Q: What does RPBE//rev-vdW-DF2 give for N(CH₃)₂ on Mo(111) (supercell area of 1.2 nm²)?
A: The ΔEf per adsorbate at θ = 5.8 nm⁻² (ref. CH₄(g), NH₃(g), H₂(g)) is 2.52 eV.